Calculated properties

When Ba<sub>12</sub>LaLu<sub>22</sub>AgO<sub>48</sub> (Pm, No. 6) is calculated with HSE06 hybrid DFT, the calculated band gap is 1.64 eV.

Measurements on ZrGe (Pnma) find a band gap of 0 eV (metallic, no gap). We ran HSE06 hybrid DFT on ZrGe (P2<sub>1</sub>3, No. 198) and found that its calculated band gap is 0.00 eV.

When GaZr<sub>4</sub>Sn<sub>3</sub>Te<sub>2</sub>Se<sub>2</sub> (P-42m, No. 111) is calculated with r2SCAN meta-GGA, the E<sub>form</sub> is -0.90 eV per atom.

We ran RPBE on a (001) slab of Rb<sub>3</sub>Sc<sub>8</sub>S<sub>12</sub> (P2/m, No. 10) and found that its H<sub>2</sub>O adsorption energy (RPBE) is -0.54 eV.

We ran HSE06 hybrid DFT on HfTiSe<sub>3</sub>S (Pm, No. 6) and found that its calculated band gap is 0.60 eV.

When PdPt3Sc4O14 (R-3m) is calculated with r2SCAN meta-GGA, the cell volume per atom is 10.8 Å^3/atom.

When Hf<sub>3</sub>NbO (Pm-3m, No. 221) is calculated with r2SCAN meta-GGA, the shear modulus is 82 GPa and the Young's modulus is 210 GPa.

When Fe<sub>4</sub>NiSb<sub>4</sub> (I4/m, No. 87) is calculated with r2SCAN meta-GGA, the area-averaged γ of the equilibrium crystal shape (ECS) is 0.48 J m-2, the proportion of the equilibrium particle surface occupied by the dominant facet type is 78 %, the equilibrium morphology flatness is 1, the elongation of the crystal's equilibrium form is 2.77, the degree of sphericity of the equilibrium crystal habit is 0.77 and the E<sub>form</sub> (5 nm NP) is 0.151 eV per atom.

When Nb<sub>3</sub>GaAl<sub>8</sub> (Immm, No. 71) is calculated with DFT (PBEsol), the density is 4.99 g/cc, the decomposition energy (negative if stable) is 1 meV atom⁻¹ and the electronic density of states at the Fermi level N(E<sub>F</sub>) is 0.13 per eV per atom.

We ran a fit to the RPA's screening (on r2SCAN's bands) on KDySiO<sub>4</sub> (Pnma, No. 62) and found that its screening parameter is 1.39 Å⁻¹.

When a (121) slab of Y<sub>5</sub>Si<sub>4</sub> (Pnma, No. 62) is calculated with DFT-LDA, the electron work function is 2.80 eV.

When LiLa<sub>2</sub>AgTe<sub>4</sub> (P-4, No. 81) is calculated with r2SCAN+rVV10, the E<sub>form</sub> is -1.34 eV per atom.

When BiAlO<sub>3</sub> (Pmc2<sub>1</sub>, No. 26) is calculated with r2SCAN, without spin-orbit coupling, over all directions, the electron band mass is 0.36 m_0.

We ran the study of adsorption in BEEF-vdW (on RPBE's structures) on a (131) slab of C49-TiSi<sub>2</sub> (slab: large) and found that its standard deviation of the hydrogen adsorption energy over the BEEF-vdW ensemble is 0.06 eV, its standard deviation of the nitrogen adsorption energy over the BEEF-vdW ensemble is 0.28 eV and its BEEF-vdW ensemble standard deviation of E<sub>ads</sub>(H) − E<sub>ads</sub>(N) is 0.25 eV.

When PrRhS<sub>3</sub> (Pnma, No. 62) (elements: metals) is calculated with r2SCAN meta-GGA, the lowest energy change on exchanging the positions of two dissimilar atoms is 3.84 eV.

We ran r2SCAN meta-GGA on Rh<sub>5</sub>AgSn<sub>2</sub> (Cmmm, No. 65) and found that its net spin moment is 0.00 μB per atom.

When a (201) slab of BaCoGa<sub>6</sub> (P4/mmm, No. 123) (NM calculation) is calculated with DFT (PBEsol), the surface formation energy is 0.97 J m-2.

We ran HSE06 with spin-orbit coupling on 2H-LiTaS2 (P63/mmc) and found that its difference between the direct and fundamental band gaps (HSE06+SOC) is 0.79 eV and its HSE06 energy gap without minus with spin-orbit interaction is 0.02 eV.

When GdBiO3 (R-3) is calculated with r2SCAN meta-GGA, the density is 8.66 g/cc, the decomposition energy (negative if stable) is 81 meV atom⁻¹ and the energy of cohesion is 5.42 eV per atom.

We ran r2SCAN meta-GGA on Ti<sub>2</sub>WO (P4/nmm, No. 129) and found that its E<sub>form</sub> is -1.40 eV per atom.

When Na<sub>2</sub>LiYIn<sub>2</sub>S<sub>6</sub> (C2/m, No. 12) is calculated with r2SCAN meta-GGA, the bulk modulus is 51 GPa.

We ran the study of adsorption in the RPA (on RPBE's orbitals and structures) on a (10-10) slab of stumpflite (PtSb) (sites: 2) and found that its energy of on-top H relative to its most favourable other adsorption site in the random phase approximation is 0.46 eV and its RPA energy of atop CO relative to its most stable non-atop site is 0.17 eV.

When Sc<sub>2</sub>Ti<sub>6</sub>N<sub>7</sub> (Fm-3m, No. 225) is calculated with r2SCAN meta-GGA, the bulk modulus is 239 GPa.

When Mg<sub>2</sub>MnFe<sub>2</sub>H<sub>10</sub> (P1, No. 1) is calculated with r2SCAN meta-GGA, the largest atomic magnetic moment is 3.86 μB, the saturation magnetization is 0.00 T and the energy change from FM to the most stable non-FM ordering is -95 meV per magnetic atom.

We ran r2SCAN meta-GGA on monoclinic Zn2NHF2 (#9) and found that its net spin moment is 0.00 μB per atom.

We ran the study of a defect (r2SCAN+rVV10, against HSE06's band edges, with one trapped carrier's self-interaction removed) on N on O's site in TeSe3O (P1) and found that its ΔE<sub>f</sub> of the defect at midgap under optimal growth conditions for its formation is 2.18 eV.

When SrSnSe<sub>2</sub> (R-3m, No. 166) is calculated with r2SCAN meta-GGA, the optical dielectric constant calculated with r2SCAN is 8.29.

We ran DFT-LDA on Y<sub>3</sub>Cu<sub>5</sub> (Cmcm, No. 63) and found that its E<sub>form</sub> is -0.23 eV per atom.

When Lu<sub>6</sub>Hf<sub>3</sub>N<sub>10</sub> (C2/m, No. 12) is calculated with r2SCAN meta-GGA, the calculated band gap is 0.57 eV.

We ran r2SCAN meta-GGA on Fe<sub>6</sub>Sn<sub>23</sub> (Fm-3m, No. 225) and found that its bulk modulus is 56 GPa.

When a (20-1) slab of CaBiZnVO<sub>6</sub> (P2<sub>1</sub>/m, No. 11) is calculated with r2SCAN meta-GGA, the surface formation energy is 0.60 J m-2.

We ran r2SCAN meta-GGA on a (10-10) slab of Zr<sub>4</sub>C<sub>3</sub>As (P6<sub>3</sub>/mmc, No. 194) and found that its surface formation energy is 1.90 J m-2.